Calculated properties

NiAl (Pm-3m), kink in the step along [1-11] on the (110) surface, unreconstructed, from the vicinal (6 5 -2) and (10 7 -2) surfaces with kinks 8.3 and 11.6 Å apart and terraces 7.7 and 8.5 Å wide, mean of its four sorts of kink; PBEsol (remark: the same calculation in r2SCAN+rVV10 missed its lab check; not converged with the slab's thickness or the k-mesh; negative in at least one functional, perhaps from numerical error or the kinks' interaction); kink creation energy: 296 meV
amorphous oxide of Ga and Zn in the atomic ratio 2:1, Zn atom (bonded to 4 O at 1.91 to 2.05 Å), pristine, quenched model 8; r2SCAN (remark: such values missed their lab check; a learned potential made the glass; the sign means little, as η is near 1); QCC C_Q for Zn-67: -20.0 MHz; quadrupole asymmetry parameter η: 0.91
SiH2Cl adsorbed on Si-terminated C54-TiSi2(111) precovered with 1.7 C6H6 per nm², 1.82 nm² cell; optB88-vdW//rev-vdW-DF2 (remark: the same calculation in rev-vdW-DF2 missed its lab check on clean surfaces; the clean surface's cell may differ in width); change in adsorption energy relative to the clean surface (positive = weaker binding): -0.23 eV
gaseous OsF4, name: osmium tetrafluoride; binary-encounter-Bethe (BEB) theory on G0W0 levels//ωB97X-D3(BJ) (remark: not checked against measurements; a ground state's spin is unsure); maximum total EI cross section: 9.53 Å²; electron energy at the peak of the ionisation cross section: 110 eV
reaction [Ru(C2H3N3)2(H2O)4]³⁺ ⇌ [Ru(C2H3N3)2(OH)(H2O)3]²⁺ + H⁺ in aqueous solution, ligand, in any protonation state: 1,2,4-triazole; ωB97M-V/SMD//B3LYP-D4 with no outer waters and a literature proton hydration energy (remark: this method missed its lab check; the method's mean absolute error on like measurements is 4.1 log units); dissociation constant (pKa, 25 °C): -5.1; standard Gibbs free energy change for the reaction at 25 °C: -29.2 kJ mol⁻¹
layered h-ZnO (constrained flat) with 8.33 cat.% Na and charge-compensating oxygen vacancies (4.17% of O sites), stress-free, Zn44Na4O46 SQS supercell, one configuration; LDA (remark: not checked against measurements); energy relative to the wurtzite phase: 93.0 meV per formula unit
monoclinic ZrO2 (P21/c), Pt on Zr's site, charge +2, spin 1, about C1 symmetry, nucleus: Zr with 7 O at 2.05 to 2.28 Å, 3.72 Å from the atom with the most spin; HSE06 (remark: a lower, rearranged state exists); integrated spin magnetization in the atom's Voronoi volume: 0.001 electrons; spin-up minus spin-down s occupation in the atom's PAW sphere: 0.002 electrons; integrated p spin density inside the atomic PAW sphere: 0.001 electrons; d-orbital spin population in the atom's PAW sphere: -0.001 electrons
interstitial H in amorphous In-Ga oxide (In:Ga = 1:2), 180-atom sample no. 1; HSE06 + transition-state theory with r²SCAN prefactors (remark: a learned potential made the glass; the activation energy is too high, to judge by measurements); diffusion activation energy of the defect (charge state +1, 100–400 °C): 1.28 eV; log10 of the diffusion prefactor in cm²/s (charge +1, 100 to 400 °C): -1.8